Formula, Functional, Remark, Result
Ru adatom on bare RuAl(110), r2SCAN+rVV10, this method missed its lab check on barriers; functionals disagree on its spin; the slab's magnetism may be an artefact, "Ed (hopping, easiest direction) 0.749 eV"
W monomer on a monolayer of Pt strained pseudomorphically to Ru(0001), r2SCAN+rVV10, not checked against measurements; the added element's arrangement is assumed, "Ed (hopping, easiest direction) 0.290 eV; adatom–substrate atom exchange barrier 0.923 eV"
Ru monomer on Mo(110) with a quarter of the first-layer atoms replaced by Pb, r2SCAN+rVV10, "not checked against measurements; the adatom is metastable, as it's lower once it enters or rearranges the surface; the added element's arrangement is assumed", "Ed (hopping, easiest direction) 1.313 eV; adatom–substrate atom exchange barrier 0.548 eV"
single Cu atom adsorbed on a pseudomorphic Mo bilayer on W(110), RPBE, not checked against measurements; the added element's arrangement is assumed, "Ed (hopping, easiest direction) 0.194 eV"
Cu self-adatom on Cu(111) in the presence of 0.25 ML I, r2SCAN+rVV10, not checked against measurements; the added element's arrangement is assumed, "Ed (hopping, easiest direction) 0.137 eV"
Co adatom on bare TiC(100), RPBE, the same calculation in r2SCAN+rVV10 missed its lab check on barriers, "Ed (hopping, easiest direction) 0.233 eV"
single V adatom on a MoS2 monolayer, HSE06//r2SCAN+rVV10, the same calculation in r2SCAN+rVV10 missed its lab check on barriers, "Ed (hopping, easiest direction) 0.557 eV"
lone Rh ad-atom on Ir(111), RPBE, the same calculation in r2SCAN+rVV10 missed its lab check on barriers, "Ed (hopping, easiest direction) 0.220 eV"
a single Al adatom on bare GaN(10-10), GGA-PBEsol, the same calculation in r2SCAN+rVV10 missed its lab check on barriers, "Ed (hopping, easiest direction) 0.311 eV; hopping diffusion barrier E_hop along the next-easiest direction after the easiest 1.419 eV"
single Ir atom adsorbed on the Co(0001) surface at a biaxial tensile strain of 3%, r2SCAN+rVV10, not checked against measurements, "Ed (hopping, easiest direction) 0.071 eV"
single Ir atom adsorbed on the Rh(111) surface at a biaxial tensile strain of 3%, GGA-PBEsol, not checked against measurements; functionals disagree on its spin, "Ed (hopping, easiest direction) 0.494 eV"
Mo monomer on Ta(110) with a quarter of the first-layer atoms replaced by Pt, GGA-PBEsol, not checked against measurements; the added element's arrangement is assumed, "Ed (hopping, easiest direction) 1.430 eV; adatom–substrate atom exchange barrier 1.276 eV"
single Ag atom adsorbed on graphene, rev-vdW-DF2, the same calculation in r2SCAN+rVV10 missed its lab check on barriers, "Ed (hopping, easiest direction) 0.000 eV"
Rh adatom on bare GaAs(110), HSE06//r2SCAN+rVV10, "the same calculation in r2SCAN+rVV10 missed its lab check on barriers; it lies within the top layers, so is no ordinary adatom", "Ed (hopping, easiest direction) 0.776 eV; hopping diffusion barrier E_hop along the next-easiest direction after the easiest 1.538 eV"
"a single Pt adatom on bare TiN(111), ending in Ti", r2SCAN+rVV10, this method missed its lab check on barriers; the program warned about an electronic state; the slab's magnetism may be an artefact, "Ed (hopping, easiest direction) 0.271 eV"
isolated Ni_ad on Cl:Si(100)-(2×1) (one Si–Cl bond per dimer atom), r2SCAN+rVV10, "this method missed its lab check on barriers; it lies within the top layers, so is no ordinary adatom", "Ed (hopping, easiest direction) 1.357 eV; hopping diffusion barrier E_hop along the next-easiest direction after the easiest 1.364 eV"